## Y/F co-substituted polar orthorhombic Hf<sub>0.5</sub>Zr<sub>0.5</sub>O<sub>2</sub>, Y at 12.5% of the cation sublattice and F at 6.25% of the anion sublattice, fully relaxed, single Hf<sub>14</sub>Zr<sub>14</sub>Y<sub>4</sub>O<sub>60</sub>F<sub>4</sub> SQS
hybrid DFT (HSE06) results
remark: not checked against measurements
K<sub>VRH</sub>: 199 GPa
G<sub>H</sub>: 102 GPa

## polar orthorhombic Pca21 phase of HfO<sub>2</sub> with sulfur on 1.56% of the anion sites, supercell of Hf<sub>32</sub>O<sub>63</sub>S, σ<sub>ij</sub> = 0 for all components
DFT (r2SCAN) results
remark: not checked against measurements
K<sub>VRH</sub>: 216 GPa
G<sub>H</sub>: 114 GPa

## cation-codoped polar orthorhombic HfO<sub>2</sub> containing La (12.5% of cation sites) and Mo (6.25% of cation sites), fully relaxed, single Hf<sub>26</sub>La<sub>4</sub>Mo<sub>2</sub>O<sub>64</sub> SQS
r2SCAN+rVV10 results
remark: not checked against measurements; uncertain, as one strain is very soft
K<sub>VRH</sub>: 179 GPa
G<sub>H</sub>: 87 GPa

## polar orthorhombic HfO<sub>2</sub> doped with 3.12% Sr (cation-site basis) with both compensating (1.56%) and uncompensated (3.12%) vacancies on the O sites, fully relaxed, single Hf<sub>31</sub>SrO<sub>61</sub> SQS
DFT-PBEsol results
remark: not checked against measurements
K<sub>VRH</sub>: 202 GPa
G<sub>H</sub>: 101 GPa

## cation-codoped polar orthorhombic ZrO<sub>2</sub> containing Ga (9.38% of cation sites) and V (9.38% of cation sites), fully relaxed, single Zr<sub>26</sub>Ga<sub>3</sub>V<sub>3</sub>O<sub>64</sub> SQS
DFT-PBEsol results
remark: not checked against measurements
K<sub>VRH</sub>: 167 GPa
G<sub>H</sub>: 69 GPa

## polar orthorhombic (Pca21) HfO2 with Sc on 6.25% of the cation sites and Mo on 3.12% of the cation sites, stress-free, one quasi-random Hf29Sc2MoO64 cell
DFT (r2SCAN) results
remark: not checked against measurements
K<sub>VRH</sub>: 204 GPa
G<sub>H</sub>: 112 GPa

## polar orthorhombic (Pca21) Hf0.5Zr0.5O2 with Sc on 6.25% of the cation sites and Cl on 3.12% of the anion sites, stress-free, one quasi-random Hf15Zr15Sc2O62Cl2 cell
DFT-PBEsol results
remark: not checked against measurements
K<sub>VRH</sub>: 198 GPa
G<sub>H</sub>: 101 GPa

## polar orthorhombic (Pca21) ZrO2 with N on 1.56% of the anion sites and H on 1.56% of the anion sites, stress-free, Zr32O62NH cell
DFT (r2SCAN) results
remark: not checked against measurements
K<sub>VRH</sub>: 208 GPa
G<sub>H</sub>: 105 GPa

## Y-substituted polar orthorhombic Hf<sub>0.25</sub>Zr<sub>0.75</sub>O<sub>2</sub> with Y on 6.25% of cation sites and 1.56% of the O sites vacant to compensate it, fully relaxed, single Zr<sub>23</sub>Hf<sub>7</sub>Y<sub>2</sub>O<sub>63</sub> SQS
r2SCAN+rVV10 results
remark: not checked against measurements
K<sub>VRH</sub>: 210 GPa
G<sub>H</sub>: 103 GPa

## polar orthorhombic (Pca21) ZrO2 with Ce on 12.5% of the cation sites, with the dopants filling adjacent cation planes in turn, normal to the polar phase's a axis, stress-free, Zr28Ce4O64 cell
r2SCAN+rVV10 results
remark: not checked against measurements
K<sub>VRH</sub>: 200 GPa
G<sub>H</sub>: 100 GPa

## polar orthorhombic (Pca21) HfO2 with Tb on 6.25% of the cation sites and compensating vacancies on 1.56% of the O sites, stress-free, one quasi-random Hf30Tb2O63 cell
DFT (LDA) results
remark: not checked against measurements
K<sub>VRH</sub>: 228 GPa
G<sub>H</sub>: 110 GPa

## polar orthorhombic (Pca21) HfO2 with Y on 6.25% of the cation sites and V on 6.25% of the cation sites, stress-free, one quasi-random Hf28Y2V2O64 cell
DFT-PBEsol results
remark: not checked against measurements
K<sub>VRH</sub>: 185 GPa
G<sub>H</sub>: 92 GPa

## ZrO<sub>2</sub> with the monoclinic P21/c structure and dual cation substitution by Al (3.12%) and V (3.12%), fully relaxed, single Zr<sub>30</sub>AlVO<sub>64</sub> SQS
r2SCAN+rVV10 results
remark: not checked against measurements
K<sub>VRH</sub>: 199 GPa
G<sub>H</sub>: 84 GPa

## cation-codoped polar orthorhombic HfO<sub>2</sub> containing Sc (6.25% of cation sites) and P (6.25% of cation sites), fully relaxed, single Hf<sub>28</sub>Sc<sub>2</sub>P<sub>2</sub>O<sub>64</sub> SQS
DFT (LDA) results
remark: not checked against measurements; uncertain, as one strain is very soft
K<sub>VRH</sub>: 194 GPa
G<sub>H</sub>: 87 GPa

## cation-codoped polar orthorhombic HfO<sub>2</sub> containing Sr (3.12% of cation sites) and Mo (3.12% of cation sites), fully relaxed, single Hf<sub>30</sub>SrMoO<sub>64</sub> SQS
DFT-PBEsol results
remark: not checked against measurements
K<sub>VRH</sub>: 200 GPa
G<sub>H</sub>: 104 GPa

## Sc/H co-substituted polar orthorhombic ZrO<sub>2</sub>, Sc at 6.25% of the cation sublattice and H at 3.12% of the anion sublattice, fully relaxed, single Zr<sub>30</sub>Sc<sub>2</sub>O<sub>62</sub>H<sub>2</sub> SQS
DFT (LDA) results
remark: not checked against measurements
K<sub>VRH</sub>: 220 GPa
G<sub>H</sub>: 106 GPa

## polar orthorhombic (Pca21) Hf0.75Zr0.25O2 with Ge on 3.12% of the cation sites, stress-free, one quasi-random Hf23Zr8GeO64 cell
DFT (LDA) results
remark: not checked against measurements
K<sub>VRH</sub>: 226 GPa
G<sub>H</sub>: 113 GPa

## cation-codoped polar orthorhombic HfO<sub>2</sub> containing Sr (3.12% of cation sites) and W (3.12% of cation sites), fully relaxed, single Hf<sub>30</sub>SrWO<sub>64</sub> SQS
r2SCAN+rVV10 results
remark: not checked against measurements
K<sub>VRH</sub>: 211 GPa
G<sub>H</sub>: 113 GPa

## polar orthorhombic (Pca2_1) HfO<sub>2</sub>, Al on 3.12% of cation sites, Y on 3.12% of cation sites, compensating O vacancies on 1.56% of O sites, fully relaxed, single Hf<sub>30</sub>AlYO<sub>63</sub> SQS
r2SCAN+rVV10 results
remark: not checked against measurements
K<sub>VRH</sub>: 212 GPa
G<sub>H</sub>: 109 GPa

## t-phase HfO<sub>2</sub> (space group P42/nmc) with 12.5 cation% Al and 6.25 cation% W, fully relaxed, single Hf<sub>26</sub>Al<sub>4</sub>W<sub>2</sub>O<sub>64</sub> SQS
r2SCAN+rVV10 results
remark: not checked against measurements; the tetragonal cell is distorted, and is tetragonal only on average
K<sub>VRH</sub>: 189 GPa
G<sub>H</sub>: 65 GPa

## polar orthorhombic (Pca21) Hf0.75Zr0.25O2 with Ba on 6.25% of the cation sites and compensating vacancies on 3.12% of the O sites, stress-free, one quasi-random Hf23Zr7Ba2O62 cell
r2SCAN+rVV10 results
remark: not checked against measurements
K<sub>VRH</sub>: 191 GPa
G<sub>H</sub>: 101 GPa